Calculated properties

Within harmonic transition-state theory on rev-vdW-DF2, *CCHCHO → *CCHCO + *H over Ru(0001) (remark: this method missed its lab check on barriers) is found to have a log10 of the forward rate constant in s⁻¹ (200 °C) of 10.5, a log10 of the forward rate constant in s⁻¹ (300 °C) of 10.9, a log10 of the forward rate constant in s⁻¹ (400 °C) of 11.2 and a log10 of the backward rate constant in s⁻¹ (300 °C, per site at unit coverages) of 8.3.
the reaction PF* → F* + P* on Al/Ni-terminated NiAl(110) was studied in harmonic transition-state theory on rev-vdW-DF2 (remark: this method missed its lab check on barriers; the saddle is mainly another motion than the bond's breaking), where its log10 of the forward rate constant in s⁻¹ (200 °C) equals 7.3, its log10 of the forward rate constant in s⁻¹ (300 °C) equals 8.3, its log10 of the forward rate constant in s⁻¹ (400 °C) equals 9.0 and its log10 of the backward rate constant in s⁻¹ (300 °C, per site at unit coverages) equals 1.8.
the elementary step cyclo[C(CH₂CH₃)(SiI₃)CHCHCHCH]_ads → cyclo[C(CH₂CH₃)(SiI₂)CHCHCHCH]_ads + I_ads at the Si-terminated CoSi₂(111) surface was studied in harmonic transition-state theory on RPBE//rev-vdW-DF2 (remark: the reactant is unbound in this method, so this means little), where its log10 of the forward rate constant in s⁻¹ (200 °C) equals 5.5, its log10 of the forward rate constant in s⁻¹ (300 °C) equals 6.8 and its log10 of the forward rate constant in s⁻¹ (400 °C) equals 7.7.
Within harmonic transition-state theory on RPBE//rev-vdW-DF2, the reaction CH3N* → CH2N* + H* on Al-terminated γ-TiAl(110) is found to have a log10 of the forward rate constant in s⁻¹ (200 °C) of 2.1, a log10 of the forward rate constant in s⁻¹ (300 °C) of 3.8, a log10 of the forward rate constant in s⁻¹ (400 °C) of 5.0 and a log10 of the backward rate constant in s⁻¹ (300 °C, per site at unit coverages) of 3.3.
Within harmonic transition-state theory on r2SCAN+rVV10//rev-vdW-DF2, AlH(N(CH₃)₂)(ads) → AlH(ads) + N(CH₃)₂(ads) on Al₃Sc(111) (Al/Sc-terminated) (remark: the same calculation in rev-vdW-DF2 missed its lab check on barriers) is found to have a log10 of the forward rate constant in s⁻¹ (200 °C) of -2.1, a log10 of the forward rate constant in s⁻¹ (300 °C) of 0.5, a log10 of the forward rate constant in s⁻¹ (400 °C) of 2.3 and a log10 of the backward rate constant in s⁻¹ (300 °C, per site at unit coverages) of 2.8.
the reaction CHC* → C2* + H* on Si-terminated NbSi2(10-12) was studied in harmonic transition-state theory on RPBE//rev-vdW-DF2, where its log10 of the forward rate constant in s⁻¹ (200 °C) equals -3.3, its log10 of the forward rate constant in s⁻¹ (300 °C) equals -0.4, its log10 of the forward rate constant in s⁻¹ (400 °C) equals 1.7 and its log10 of the backward rate constant in s⁻¹ (300 °C, per site at unit coverages) equals 4.9.
dissociation of adsorbed SiCl₄ into SiCl₃* and Cl* on Si-terminated C54 TiSi₂(111) was studied in harmonic transition-state theory on rev-vdW-DF2 (remark: this method missed its lab check on barriers), where its log10 of the forward rate constant in s⁻¹ (200 °C) equals 6.1, its log10 of the forward rate constant in s⁻¹ (300 °C) equals 7.2, its log10 of the forward rate constant in s⁻¹ (400 °C) equals 8.0, its log10 of the backward rate constant in s⁻¹ (300 °C, per site at unit coverages) equals 0.5 and its log10 of the reaction probability per collision from the gas (300 °C) equals -5.6.
the HBr* + O* → OH* + Br* step on the Si-terminated (110) facet of Mo₅Si₃ was studied in harmonic transition-state theory on RPBE//rev-vdW-DF2, where its log10 of the forward rate constant in s⁻¹ (200 °C, per site at unit coverages) equals 11.2, its log10 of the forward rate constant in s⁻¹ (300 °C, per site at unit coverages) equals 11.4, its log10 of the forward rate constant in s⁻¹ (400 °C, per site at unit coverages) equals 11.5 and its log10 of the backward rate constant in s⁻¹ (300 °C, per site at unit coverages) equals 2.7.
Mo(NH)F₄* decomposition to MoNF₄* + H* over Mo/N-terminated β-Mo₂N(001) was studied in harmonic transition-state theory on optB88-vdW//rev-vdW-DF2 (remark: the same calculation in rev-vdW-DF2 missed its lab check on barriers), where its log10 of the forward rate constant in s⁻¹ (200 °C) equals 0.5, its log10 of the forward rate constant in s⁻¹ (300 °C) equals 2.8, its log10 of the forward rate constant in s⁻¹ (400 °C) equals 4.4 and its log10 of the backward rate constant in s⁻¹ (300 °C, per site at unit coverages) equals 2.8.
*CH₃OH → *CH₂OH + *H over Ir(111) was studied in harmonic transition-state theory on rev-vdW-DF2 (remark: this method missed its lab check on barriers), where its log10 of the forward rate constant in s⁻¹ (200 °C) equals 6.8, its log10 of the forward rate constant in s⁻¹ (300 °C) equals 7.9, its log10 of the forward rate constant in s⁻¹ (400 °C) equals 8.7, its log10 of the backward rate constant in s⁻¹ (300 °C, per site at unit coverages) equals 5.9 and its log10 of the reaction probability per collision from the gas (300 °C) equals -2.8.
the reaction Ru(C6H6)* → Ru* + C6H6* on Ru/Si-terminated CsCl-type RuSi(110) was studied in harmonic transition-state theory on RPBE//rev-vdW-DF2 (remark: only an estimate, as no saddle converged), where its log10 of the forward rate constant in s⁻¹ (200 °C) equals -9.1, its log10 of the forward rate constant in s⁻¹ (300 °C) equals -5.2, its log10 of the forward rate constant in s⁻¹ (400 °C) equals -2.5 and its log10 of the backward rate constant in s⁻¹ (300 °C, per site at unit coverages) equals 13.1.
Within harmonic transition-state theory on r2SCAN+rVV10//rev-vdW-DF2, bond scission in CH₂N* yielding HCN* + H* on Si-terminated TiSi(210) (axes chosen so that b < c < a) (remark: the same calculation in rev-vdW-DF2 missed its lab check on barriers) is found to have a log10 of the forward rate constant in s⁻¹ (200 °C) of -0.6, a log10 of the forward rate constant in s⁻¹ (300 °C) of 1.8, a log10 of the forward rate constant in s⁻¹ (400 °C) of 3.5 and a log10 of the backward rate constant in s⁻¹ (300 °C, per site at unit coverages) of 5.3.
Within harmonic transition-state theory on r2SCAN+rVV10//rev-vdW-DF2, the reaction MoO(OH)Br2* + H* → MoOBr2* + H2O* on Mo(111) (remark: the same calculation in rev-vdW-DF2 missed its lab check on barriers; the barrier may be far too high, as the path may not begin at the reactant's lowest pose; only an estimate, as no saddle converged; further bonds break past the saddle) is found to have a log10 of the forward rate constant in s⁻¹ (200 °C, per site at unit coverages) of -0.2, a log10 of the forward rate constant in s⁻¹ (300 °C, per site at unit coverages) of 2.3, a log10 of the forward rate constant in s⁻¹ (400 °C, per site at unit coverages) of 4.0 and a log10 of the backward rate constant in s⁻¹ (300 °C, per site at unit coverages) of 10.6.
Within harmonic transition-state theory on RPBE//rev-vdW-DF2, the reaction CCHCHO* + O* → CCHCO* + OH* on Cu(111) is found to have a log10 of the forward rate constant in s⁻¹ (200 °C, per site at unit coverages) of 4.6, a log10 of the forward rate constant in s⁻¹ (300 °C, per site at unit coverages) of 6.3, a log10 of the forward rate constant in s⁻¹ (400 °C, per site at unit coverages) of 7.5 and a log10 of the backward rate constant in s⁻¹ (300 °C, per site at unit coverages) of 5.1.
the dissociation step *AlH₂(CH₃) → *AlH₂ + *CH₃ on the (110) facet of CoAl terminated by both Al and Co was studied in harmonic transition-state theory on rev-vdW-DF2 (remark: this method missed its lab check on barriers; no saddle, as the path falls straight to the products), where its log10 of the forward rate constant in s⁻¹ (200 °C) equals -0.1, its log10 of the forward rate constant in s⁻¹ (300 °C) equals 1.9, its log10 of the forward rate constant in s⁻¹ (400 °C) equals 3.3, its log10 of the backward rate constant in s⁻¹ (300 °C, per site at unit coverages) equals 8.4 and its log10 of the reaction probability per collision from the gas (300 °C) equals 0.0.
Within harmonic transition-state theory on r2SCAN+rVV10//rev-vdW-DF2, the reaction Ta(N(CH3)2)3(NH3)* → Ta(N(CH3)2)2(NH3)* + N(CH3)2* on N-terminated ε-TaN(10-11) (remark: the same calculation in rev-vdW-DF2 missed its lab check on barriers) is found to have a log10 of the forward rate constant in s⁻¹ (200 °C) of 8.5, a log10 of the forward rate constant in s⁻¹ (300 °C) of 9.3, a log10 of the forward rate constant in s⁻¹ (400 °C) of 9.9 and a log10 of the backward rate constant in s⁻¹ (300 °C, per site at unit coverages) of -1.5.
Within harmonic transition-state theory on rev-vdW-DF2, *NHNH → *NHN + *H over Rh(211) (remark: this method missed its lab check on barriers) is found to have a log10 of the forward rate constant in s⁻¹ (200 °C) of 4.7, a log10 of the forward rate constant in s⁻¹ (300 °C) of 6.3, a log10 of the forward rate constant in s⁻¹ (400 °C) of 7.4, a log10 of the backward rate constant in s⁻¹ (300 °C, per site at unit coverages) of 2.2 and a log10 of the reaction probability per collision from the gas (300 °C) of 0.0.
SiH₄(ad) → SiH₃(ad) + H(ad) on Co/Si-terminated CoSi(100) precovered with 20.5 × 10¹⁴ Co atoms/cm² (in-plane cell area 1.17 nm²) was studied in harmonic transition-state theory on RPBE//rev-vdW-DF2 (remark: it may split as it lands; the barrier may be too low, as DFT didn't follow the whole path), where its log10 of the forward rate constant in s⁻¹ (200 °C) equals 12.8, its log10 of the forward rate constant in s⁻¹ (300 °C) equals 12.8 and its log10 of the forward rate constant in s⁻¹ (400 °C) equals 12.7.
the reaction Ni(iPr-amd)2* → Ni(CH3CH(CH3)NC(CH2)NCH(CH3)CH3)(iPr-amd)* + H* on Ni/Si-terminated NiSi(111) precovered with 2.6 H per nm² (1.54 nm² cell, iPr-amd: N,N'-diisopropylacetamidinate) was studied in harmonic transition-state theory on optB88-vdW//rev-vdW-DF2 (remark: the same calculation in rev-vdW-DF2 missed its lab check on clean surfaces' barriers; the surface itself rearranges; the layer rearranges into a higher form than its reference, and a lower one may exist; may be too fast, as any rise to the separated fragments isn't counted), where its log10 of the forward rate constant in s⁻¹ (200 °C) equals 2.6, its log10 of the forward rate constant in s⁻¹ (300 °C) equals 4.4 and its log10 of the forward rate constant in s⁻¹ (400 °C) equals 5.6.
Within harmonic transition-state theory on rev-vdW-DF2, the reaction Ru(tmm)(CO)3* → Ru(CH2C(CH)CH2)(CO)3* + H* on Al-terminated RuAl(100) (tmm: trimethylenemethane) (remark: this method missed its lab check on barriers) is found to have a log10 of the forward rate constant in s⁻¹ (200 °C) of 0.9, a log10 of the forward rate constant in s⁻¹ (300 °C) of 3.0, a log10 of the forward rate constant in s⁻¹ (400 °C) of 4.5, a log10 of the backward rate constant in s⁻¹ (300 °C, per site at unit coverages) of -9.4 and a log10 of the reaction probability per collision from the gas (300 °C) of -1.6.
Within harmonic transition-state theory on r2SCAN+rVV10//rev-vdW-DF2, the reaction SiH3CH3* → SiH2CH3* + H* on Si-terminated ZrSi2(021) (axes c < a < b) (remark: the same calculation in rev-vdW-DF2 missed its lab check on barriers; DFT didn't follow the whole path) is found to have a log10 of the forward rate constant in s⁻¹ (200 °C) of 10.0, a log10 of the forward rate constant in s⁻¹ (300 °C) of 10.4, a log10 of the forward rate constant in s⁻¹ (400 °C) of 10.6, a log10 of the backward rate constant in s⁻¹ (300 °C, per site at unit coverages) of -2.2 and a log10 of the reaction probability per collision from the gas (300 °C) of -1.4.
the reaction TiF4* + AlH2* → AlH2F* + TiF3* on Al-terminated Al3Ti(110) was studied in harmonic transition-state theory on optB88-vdW//rev-vdW-DF2 (remark: the same calculation in rev-vdW-DF2 missed its lab check on barriers; the saddle has no imaginary mode on a rigid slab), where its log10 of the forward rate constant in s⁻¹ (200 °C, per site at unit coverages) equals 7.0, its log10 of the forward rate constant in s⁻¹ (300 °C, per site at unit coverages) equals 8.0, its log10 of the forward rate constant in s⁻¹ (400 °C, per site at unit coverages) equals 8.8 and its log10 of the backward rate constant in s⁻¹ (300 °C, per site at unit coverages) equals 11.4.
the reaction AlH2(N(CH3)2)* → AlH2* + N(CH3)2* on Al-terminated θ-CuAl2(001) was studied in harmonic transition-state theory on rev-vdW-DF2 (remark: this method missed its lab check on barriers), where its log10 of the forward rate constant in s⁻¹ (200 °C) equals 3.9, its log10 of the forward rate constant in s⁻¹ (300 °C) equals 5.7, its log10 of the forward rate constant in s⁻¹ (400 °C) equals 6.9, its log10 of the backward rate constant in s⁻¹ (300 °C, per site at unit coverages) equals 8.6 and its log10 of the reaction probability per collision from the gas (300 °C) equals 0.0.
the reaction CH2N* → CH2* + N* on Si-terminated TaSi2(10-12) was studied in harmonic transition-state theory on r2SCAN+rVV10//rev-vdW-DF2 (remark: the same calculation in rev-vdW-DF2 missed its lab check on barriers; the surface itself rearranges), where its log10 of the forward rate constant in s⁻¹ (200 °C) equals 3.8, its log10 of the forward rate constant in s⁻¹ (300 °C) equals 5.4, its log10 of the forward rate constant in s⁻¹ (400 °C) equals 6.6 and its log10 of the backward rate constant in s⁻¹ (300 °C, per site at unit coverages) equals -0.4.
the dissociation of CH₃CH₂CH₃* into CH₃CH₂CH₂* and H* on Si-terminated hexagonal MoSi₂(101̄1) was studied in harmonic transition-state theory on rev-vdW-DF2 (remark: this method missed its lab check on barriers), where its log10 of the forward rate constant in s⁻¹ (200 °C) equals -2.4, its log10 of the forward rate constant in s⁻¹ (300 °C) equals 0.0, its log10 of the forward rate constant in s⁻¹ (400 °C) equals 1.7, its log10 of the backward rate constant in s⁻¹ (300 °C, per site at unit coverages) equals -1.5 and its log10 of the reaction probability per collision from the gas (300 °C) equals -12.3.
Within harmonic transition-state theory on optB88-vdW//rev-vdW-DF2, the reaction Al(Me-amd)* → Al* + Me-amd* on Al/Rh-terminated RhAl(110) (Me-amd: N,N'-dimethylacetamidinate) (remark: the same calculation in rev-vdW-DF2 missed its lab check on barriers; DFT didn't follow the whole path) is found to have a log10 of the forward rate constant in s⁻¹ (200 °C) of -3.1, a log10 of the forward rate constant in s⁻¹ (300 °C) of -0.7, a log10 of the forward rate constant in s⁻¹ (400 °C) of 0.9 and a log10 of the backward rate constant in s⁻¹ (300 °C, per site at unit coverages) of 9.7.
Within harmonic transition-state theory on optB88-vdW//rev-vdW-DF2, the reaction chain-C6* → CCCC* + C2* on Si-terminated Mo3Si(110) (chain-C6: a chain of bare carbon atoms) (remark: the same calculation in rev-vdW-DF2 missed its lab check on barriers) is found to have a log10 of the forward rate constant in s⁻¹ (200 °C) of 2.6, a log10 of the forward rate constant in s⁻¹ (300 °C) of 4.6, a log10 of the forward rate constant in s⁻¹ (400 °C) of 5.9 and a log10 of the backward rate constant in s⁻¹ (300 °C, per site at unit coverages) of 4.4.
Within harmonic transition-state theory on optB88-vdW//rev-vdW-DF2, c-[C(CH₂)CCHCHCH]* + O* → c-[C(CH)CCHCHCH]* + OH* on Pt(111) (remark: the same calculation in rev-vdW-DF2 missed its lab check on barriers) is found to have a log10 of the forward rate constant in s⁻¹ (200 °C, per site at unit coverages) of -2.6, a log10 of the forward rate constant in s⁻¹ (300 °C, per site at unit coverages) of 0.2, a log10 of the forward rate constant in s⁻¹ (400 °C, per site at unit coverages) of 2.3 and a log10 of the backward rate constant in s⁻¹ (300 °C, per site at unit coverages) of 1.8.
Within harmonic transition-state theory on r2SCAN+rVV10//rev-vdW-DF2, the reaction SiFCH3* → SiCH3* + F* on Si-terminated NiSi2(111) (remark: the same calculation in rev-vdW-DF2 missed its lab check on barriers) is found to have a log10 of the forward rate constant in s⁻¹ (200 °C) of 7.3, a log10 of the forward rate constant in s⁻¹ (300 °C) of 8.2, a log10 of the forward rate constant in s⁻¹ (400 °C) of 8.8 and a log10 of the backward rate constant in s⁻¹ (300 °C, per site at unit coverages) of 5.2.
the elementary step CH₃CCH₃* + * → CH₃CCH₂* + H* on tetragonal WSi₂(112) with Si termination was studied in harmonic transition-state theory on r2SCAN+rVV10//rev-vdW-DF2 (remark: the same calculation in rev-vdW-DF2 missed its lab check on barriers), where its log10 of the forward rate constant in s⁻¹ (200 °C) equals 5.8, its log10 of the forward rate constant in s⁻¹ (300 °C) equals 7.2, its log10 of the forward rate constant in s⁻¹ (400 °C) equals 8.2 and its log10 of the backward rate constant in s⁻¹ (300 °C, per site at unit coverages) equals 2.2.
Within harmonic transition-state theory on RPBE//rev-vdW-DF2, the reaction Hf(N(CH3)2)(NH)* → Hf(NH)* + N(CH3)2* on Hf/N-terminated HfN(100) (remark: the program warned about an electronic state) is found to have a log10 of the forward rate constant in s⁻¹ (200 °C) of -0.8, a log10 of the forward rate constant in s⁻¹ (300 °C) of 1.6, a log10 of the forward rate constant in s⁻¹ (400 °C) of 3.3 and a log10 of the backward rate constant in s⁻¹ (300 °C, per site at unit coverages) of 6.7.
*BF₂ → *BF + *F over W(110) was studied in harmonic transition-state theory on RPBE//rev-vdW-DF2, where its log10 of the forward rate constant in s⁻¹ (200 °C) equals 8.7, its log10 of the forward rate constant in s⁻¹ (300 °C) equals 9.4, its log10 of the forward rate constant in s⁻¹ (400 °C) equals 9.9 and its log10 of the backward rate constant in s⁻¹ (300 °C, per site at unit coverages) equals 4.7.